Simulation summary

We ran DFT-r2SCAN on Sc2SbSe [Pmmn] and found that its density is 5.16 g cm⁻³, its E_hull (compound itself excluded from the hull) is 33 meV/atom, its energy of cohesion is 4.74 eV per atom and its D(E_F) is 0.44 per eV per atom.
When Cu3SbS4 [Pmn21] is calculated with DFT-HSE06, the calculated smallest valence-to-conduction band separation at the same k-point is 0.48 eV and the calculated electronic band gap E_g with SOC included is 0.48 eV. Measurements on Cu3SbS4 (famatinite, I-42m) find a band gap of 0.74 eV (298 K).
When monoclinic BaSnAs2 [No. 15] (start: r²SCAN) is calculated with GW (G₀W₀@r²SCAN), the calculated band gap is 1.43 eV.
When tetragonal PbLa2S4 [No. 122] is calculated with DFT-r2SCAN, the net spin moment is 0.00 μB/atom.
When tetragonal RhIn [No. 123] is calculated with r²SCAN+rVV10, the density is 11.12 g cm⁻³, the energy of cohesion is 4.77 eV per atom and the D(E_F) is 0.324 per eV per atom.
We ran r²SCAN+rVV10 on hexagonal Al2(CO3)3 [No. 176] and found that its net spin moment is 0.00 μB/atom.
When triclinic KNbO3 [No. 2] is calculated with DFT-r2SCAN, the density is 3.69 g cm⁻³, the E_hull (compound itself excluded from the hull) is 39 meV/atom and the energy of cohesion is 5.90 eV per atom. In the lab, KNbO3 (orthorhombic, Amm2) shows a density of 4.617 g/cm³.
We ran DFT-r2SCAN on the (100) surface of TaOsIr [Pnma] and found that its E_surf is 2.59 J/m2.
We ran DFT-r2SCAN on hexagonal Ti4AlSnB3N [No. 187] and found that its Wulff-averaged surface energy is 0.73 J/m2, its Wulff area ratio A_{hkl}/A_total for the dominant form is 79 %, its equilibrium morphology flatness is 6.85, its elongation of the Wulff shape is 1 and its energy of formation for a particle 5 nanometres in size is -0.872 eV per atom.
When monoclinic FrLiAl4Sb2Te4 [No. 5] is calculated with r²SCAN+D4, the modulus of elasticity in shear is 16 GPa and the tensile modulus is 41 GPa.
When rhombohedral SrZr4N5 [No. 166] is calculated with DFT-PBEsol, the net spin moment is 0.00 μB/atom.
We ran DFT-r2SCAN on triclinic CsTeOF5 [No. 1] and found that its E_ST(h⁺) is 1.49 eV and its separation between the STH level and the top of the valence band is 3.09 eV.
We ran DFT-r2SCAN on tetragonal BaCu2As2 [No. 139] and found that its net spin moment is 0.00 μB/atom.
When the (20-1) face of monoclinic NaAgNi2V2O8 [No. 11] is calculated with the study of adsorption in HSE06 (starting from r²SCAN+rVV10's structures), the CO adsorption energy (HSE06) is -0.42 eV.
We ran LAK on rhombohedral Sr4GeSi [No. 166] and found that its heat of formation is -0.45 eV per atom.
When K2NaSrCaY3Mn4O16 [P-1] is calculated with DFT-HSE06, the calculated band gap is 1.71 eV.
When hexagonal Hf5Ge3 [No. 193] is calculated with DFT-r2SCAN, the net spin moment is 0.00 μB/atom.
When hcp Zn [No. 194] is calculated with r²SCAN+rVV10, the elongation of the Wulff shape is 1, the equilibrium morphology flatness is 1.55, the Wulff area ratio A_{hkl}/A_total for the dominant form is 36 %, the Wulff-averaged surface energy is 0.86 J/m2, the energy of formation for a particle 5 nanometres in size is 0.101 eV per atom and the particle sphericity from the Wulff construction is 0.90. As measured, Zn (P63/mmc) has a mean surface energy of 0.83 J/m² (at melting point).
When cubic VW [No. 227] is calculated with DFT-PBEsol, the calculated band gap is 0.00 eV.
We ran DFT-r2SCAN on orthorhombic Cu7Ag [No. 47] and found that its density is 9.39 g cm⁻³, its E_hull (compound itself excluded from the hull) is 50 meV/atom, its energy of cohesion is 3.72 eV per atom and its D(E_F) is 0.27 per eV per atom.
We ran DFT-r2SCAN on Ba2NdReO6 [C2/m] and found that its heat of formation is -2.82 eV per atom.
We ran DFT-r2SCAN on tetragonal Sc2Pt2SnSb [No. 115] and found that its heat of formation is -1.22 eV per atom.
We ran r²SCANh on tetragonal Ca4HfN4 [No. 121] and found that its calculated smallest valence-to-conduction band separation at the same k-point is 2.26 eV, its calculated electronic band gap E_g with SOC included is 1.72 eV, its density is 3.42 g cm⁻³ and its E_hull (compound itself excluded from the hull) is 323 meV/atom.
We ran DFT-r2SCAN on triclinic MgTiGe3O9 [No. 2] and found that its bulk elastic modulus is 202 GPa.